Simulation summary

* ordered Ge0.375Si0.625 (P1, #1), Bi_Ge center (site 1 of 3), site fraction 1/12: r²SCAN calculated widest gap in the density of states around EF 0.569 eV, calculated occupied-unoccupied gap 0.000 eV
* MgGeAs2 (magnesium germanium arsenide) (Pna21, #33), (010) surface, 4.2 Å thick layer: GGA-PBEsol ionisation energy 5.41 eV
* S5SeSn3 (P3m1, #156), Cl_S center (site 1 of 5), site fraction 1/20: PBE+D3(BJ) lattice parameter a 3.707 Å, lattice constant c 17.65 Å, average distance from the impurity site to the 3 nearest atoms 2.758 Å, relative change in mean atomic volume 0.761 %
* RuCoGa2 (P4/mmm): DFT-LDA average volume per atom 12.2 Å³ per atom
* HfIn (Pnma, #62): GGA-PBE mean density of states in a window of roughly ±0.2 eV centred on EF 0.599 states/eV per atom
* Sn3Se2S4 (P-1), sheet, 1 layer: r²SCAN+D3(BJ) electron affinity (EA) 5.14 eV
* h-ZrRuP (P-62m), (10-10) surface, 16.7 Å film: r²SCAN mean density of states in a window of roughly ±0.2 eV centred on EF 0.607 states/eV per atom
* Ge11Si3 (P1, #1), Si_i^{×} center, Si-rich environment, 42 atoms per supercell: GGA-PBEsol formation energy E_f 3.48 eV
* TiO2 (titania), (100) slab, ≈12 Å thick, O → Se substitution at the outermost O sites: GGA-PBE ionisation energy 6.47 eV
* Cu3Au-type HfRh3, Hf_Rh^{×} center, supercell size: 32 atoms: GGA-PBEsol mean density of states in a window of roughly ±0.4 eV centred on EF 0.832 states/eV per atom
* Pb3GeSn2 (P3m1), (11-20) surface, 7.1 Å film: GGA-PBE (remark: doubtful: the gap is so narrow that the bands may be crossed or inverted) calculated direct band gap 0.115 eV
* rock-salt magnesia, V_Mg^{×} center, Mg-rich environment, 54 atoms per supercell: PET-OMat-S+D3(BJ) (machine-learned potential) formation energy E_f 8.58 eV
* Co2Mn (0001) (P-3m1, #164), 17.6 Å thick layer: DFT-LDA (remark: doubtful) mean density of states in a window of roughly ±0.2 eV centred on EF 1.565 states/eV per atom
* Ag2HgSr (001) (Cmcm, #63), 3.8 Å thick layer: GGA-PBE calculated energy gap 0.00 eV
* ordered Hf0.5Zr0.5O2 (Pc, #7): r²SCAN (remark: doubtful: it includes the strain energy of another functional's geometry) E_form -3.86 eV atom⁻¹
* InAlS3 (R32), Ge substituting for Al, 1 in 6: GGA-PBE calculated widest gap in the density of states around EF 0.633 eV, calculated occupied-unoccupied gap 0.000 eV
* CsRb (P4/mmm), (100) surface, 13.9 Å film: GGA-PBE electron work function 2.13 eV
* AsIn3P2 (11-20) (P3m1, #156), 8.4 Å thick layer: GGA-PBE electron affinity (EA) 3.99 eV
* ordered Hf0.5Ti0.5GeO4 (I-4m2, #119): GGA-PBE average electronic part of the relative permittivity 5.289, zero-frequency electronic refractive index (directional average) 2.300, birefringence Δn (ne − no) 0.114
* IrO4Rh (100) (Cmmm, #65), 12.8 Å thick layer: revPBE mean density of states in a window of roughly ±0.2 eV centred on EF 0.707 states/eV per atom
* ordered In0.5Ga0.5Se0.5Te0.5 (P3m1, #156), 2D sheet, 3L: r²SCAN+D3(BJ) (remark: doubtful) electron affinity (EA) 4.37 eV
* ordered HgIn1.5Ga0.5Se4 (C2, #5): GGA-PBEsol average volume per atom 27.7 Å³ per atom
* Se8TaV (P422, #89): PET-OMat-S (machine-learned potential) isotropic shear modulus μ (Hill approximation) 31.29 GPa, Hill-averaged Young's modulus 76.98 GPa, elastic stiffness coefficient c11 106.6 GPa, elastic stiffness coefficient c12 25.04 GPa, elastic stiffness coefficient c13 19.26 GPa, elastic stiffness coefficient c33 90.02 GPa
* LaYO3 (lanthanum yttrium oxide) (P21/m, #11): rSCAN (remark: doubtful: it includes the strain energy of another functional's geometry) E_form -3.80 eV atom⁻¹
* Ca3SSe2 (11-20) (P-6m2, #187), 10.2 Å thick layer: GGA-PBE electron affinity (EA) 2.46 eV
* cubic cadmium telluride (110), 7.0 Å thick layer: HSE06@PBE calculated energy gap 2.11 eV [experimental value: bulk CdTe (F-43m): band gap 1.49 eV (300 K)]
* O4PbSn3 (Pmm2, #25), 2D sheet, 2L: PBE+D3(BJ) avg. NN distance rNN 2.230 Å, thickness d from the bottommost to the topmost atom 7.354 Å, avg. interlayer spacing 4.918 Å
* L12 AgCu3 (Pm-3m, #221): GGA-PBEsol mean density of states in a window of roughly ±0.4 eV centred on EF 0.309 states/eV per atom, enthalpy of mixing ΔH_mix with respect to pure Fm-3m silver and Fm-3m copper 83.34 meV/atom
* Zr3Ge3N8 (R3), neutral N vacancy (next to 1 Ge and 2 Zr), 28-atom cell: GGA-PBE total spin magnetic moment of the cell 1 Bohr magnetons, largest atomic spin magnetic moment 0.104 Bohr magnetons
* BaSe2 (barium diselenide) (C2/c, #15), (010) surface, 9.6 Å thick layer: GGA-PBE electron affinity (EA) 3.22 eV
* L12 Fe3Pt (Pm-3m): DFT-LDA (remark: doubtful) Fermi-surface average of vF 2.720 10⁵ m/s
* Co3Ge2SiTi3 (P-6, #174): GGA-PBE mean density of states in a window of roughly ±0.4 eV centred on EF 0.745 states/eV per atom